First-principles data

## m-zirconium dioxide, S_{O} center, C1-symmetric defect at the 3-fold O site, q = +2
HSE06 at r2SCAN's lattice results
bond length r(S–O) in the defect centre: 1.681 Å